DFT results

* As8Cd3Hg (space group C222, orthorhombic): PBEsol average DOS within approximately ±0.4 eV of the Fermi level 0.104 states/eV per atom, CdAs2–HgAs2 mixing energy (I4122 endmembers as reference) 3.137 meV atom⁻¹
* CoFe8 (space group I4/mmm, tetragonal), neutral Co-on-Fe antisite (next to 2 Co and 6 Fe), 27-atom supercell: r²SCAN average DOS within approximately ±0.4 eV of the Fermi level 0.579 states/eV per atom, spin polarisation of the electronic states near the Fermi level -53.67 %, total spin moment per cell 67.76 Bohr magnetons, maximum site-projected spin moment 2.860 Bohr magnetons
* L10 CoPt (space group P4/mmm), As substituting for Pt, 1 in 16: r²SCAN average DOS within approximately ±0.4 eV of the Fermi level 0.777 states/eV per atom, spin polarisation of the electronic states near the Fermi level -65.08 %, total spin moment per cell 38.37 Bohr magnetons, maximum site-projected spin moment 2.186 Bohr magnetons
* TcCl3 (space group C2/m), neutral Cl vacancy (site 2 of 2), 32-atom cell: HSE06 (remark: doubtful: a missing or small moment may come from starting with too little spin, or none) average DOS within approximately ±0.4 eV of the Fermi level 0.222 states/eV per atom
* Bi2SSc2Sr2 (space group I4/mmm, tetragonal), neutral Sc-site vacancy, 35-atom supercell: r²SCAN average DOS within approximately ±0.4 eV of the Fermi level 0.774 states/eV per atom
* FeGe8Y4 (space group Pmm2, orthorhombic), neutral Ge self-interstitial, 26-atom supercell: r²SCAN average DOS within approximately ±0.4 eV of the Fermi level 0.393 states/eV per atom, spin polarisation of the electronic states near the Fermi level -18.76 %, total spin moment per cell 3.729 Bohr magnetons, maximum site-projected spin moment 1.818 Bohr magnetons
* CaGa4Ni (space group Pmma, orthorhombic): SCAN+rVV10 average DOS within approximately ±0.4 eV of the Fermi level 0.296 states/eV per atom
* Sc6ZnSe5 (space group C2/m): HSE06 average DOS within approximately ±0.4 eV of the Fermi level 0.302 states/eV per atom
* C6Nb2Ta3Ti (space group P-1, triclinic), neutral Ti-on-Ta antisite (site 2 of 2), 24-atom supercell: HSE06 average DOS within approximately ±0.4 eV of the Fermi level 0.280 states/eV per atom
* D022 niobium trialuminide, Ni replacing Al (site 1 of 2), 1 out of 27: HISS average DOS within approximately ±0.4 eV of the Fermi level 0.261 states/eV per atom
* AgPt2Sn4 (space group R-3m, rhombohedral): r2SCAN-L average DOS within approximately ±0.4 eV of the Fermi level 0.364 states/eV per atom
* 2H AlCu3 martensite: SOGGA average DOS within approximately ±0.4 eV of the Fermi level 0.292 states/eV per atom
* Al3Pt2Y (space group P6/mmm, hexagonal), Cd replacing Al, 1 out of 18: PBEsol average DOS within approximately ±0.4 eV of the Fermi level 0.403 states/eV per atom
* Ge3La2MnRh4 (space group P-4m2, tetragonal), neutral La-site vacancy, 30-atom supercell: r2SCAN+rVV10 (remark: not the ground state) average DOS within approximately ±0.4 eV of the Fermi level 0.528 states/eV per atom, spin polarisation of the electronic states near the Fermi level -6.56 %, total spin moment per cell 12.39 Bohr magnetons, maximum site-projected spin moment 4.034 Bohr magnetons
* InSn (space group P-6m2, hexagonal), Ga replacing In, 1 out of 18: r²SCAN (remark: doubtful) average DOS within approximately ±0.4 eV of the Fermi level 0.460 states/eV per atom
* NbS (space group P-3m1), Cd substituting for Nb, 1 in 18: WC average DOS within approximately ±0.4 eV of the Fermi level 0.582 states/eV per atom
* tetrataenite (FeNi): PBEsol average DOS within approximately ±0.4 eV of the Fermi level 0.832 states/eV per atom, spin polarisation of the electronic states near the Fermi level -20.95 %, maximum site-projected spin moment 2.567 Bohr magnetons [expt.: Fe0.5Ni0.5 (alloy, Fm-3m): ordered moment = 2.54 μB (single crystal, for Fe, 300 K, disordered, neutron scattering)]
* AlInLa (space group Pnma, orthorhombic): r²SCAN average DOS within approximately ±0.4 eV of the Fermi level 0.638 states/eV per atom
* La2Pt3Sn (space group P6_3/mmc, hexagonal), Al replacing Sn, 1 out of 6: r2SCAN+SOC average DOS within approximately ±0.4 eV of the Fermi level 0.652 states/eV per atom
* Al3Co3Si (space group R-3m, rhombohedral), neutral Si-site vacancy, 28-atom supercell: r²SCAN average DOS within approximately ±0.4 eV of the Fermi level 0.413 states/eV per atom, spin polarisation of the electronic states near the Fermi level 24.54 %, total spin moment per cell 4.032 Bohr magnetons, maximum site-projected spin moment 0.429 Bohr magnetons
* Ga4PtRu3 (space group R-3m, rhombohedral), Cd replacing Ga (14-fold site), 1 out of 16: r²SCAN average DOS within approximately ±0.4 eV of the Fermi level 0.379 states/eV per atom
* Al4CuPdY2 (space group Amm2, orthorhombic), Ga replacing Al (12-fold site), 1 out of 16: optPBE-vdW average DOS within approximately ±0.4 eV of the Fermi level 0.362 states/eV per atom
* As2NbSi2Zr (space group P4mm, tetragonal), Ti replacing Zr, 1 out of 4: HSEsol average DOS within approximately ±0.4 eV of the Fermi level 0.220 states/eV per atom
* AlCu3Ga4La2 (space group P-4m2, tetragonal), Hf replacing La, 1 out of 8: r2SCAN+SOC average DOS within approximately ±0.4 eV of the Fermi level 0.403 states/eV per atom
* YAgIn5 (space group P4/mmm): LDA average DOS within approximately ±0.4 eV of the Fermi level 0.438 states/eV per atom
* NiSi4Zr4 (space group C2/m, monoclinic), neutral Si-site vacancy (10-fold site), 27-atom supercell: r2SCAN+SOC (remark: doubtful: the average over energy may be far from the value at the Fermi level itself, and can even change the other way) average DOS within approximately ±0.4 eV of the Fermi level 0.506 states/eV per atom
* AgCu4Ti3 (space group Pmm2, orthorhombic), neutral Ag-site vacancy, 32-atom supercell: PBEsol average DOS within approximately ±0.4 eV of the Fermi level 0.852 states/eV per atom
* GePdTi (space group P31m, trigonal), Ta replacing Ti, 1 out of 9: optB88-vdW average DOS within approximately ±0.4 eV of the Fermi level 0.630 states/eV per atom
* CuAu11Si2 (space group Cm), far pair: r2SCAN+SOC average DOS within approximately ±0.4 eV of the Fermi level 0.309 states/eV per atom
* Co5CuAl6 (space group Cmmm), Mn substituting for Co (site 3 of 3), 20% Mn: BLYP average DOS within approximately ±0.4 eV of the Fermi level 0.549 states/eV per atom, total spin moment per cell 0.001 Bohr magnetons, maximum site-projected spin moment 0.002 Bohr magnetons
* CuAl7 (space group Cm), Pb substituting for Al (next to 8 Al and 4 Cu), 1 in 42: LDA average DOS within approximately ±0.4 eV of the Fermi level 0.348 states/eV per atom
* Ag4AuGa (space group Amm2, orthorhombic), Sn replacing Ga, 1 out of 6: r2SCAN+SOC average DOS within approximately ±0.4 eV of the Fermi level 0.264 states/eV per atom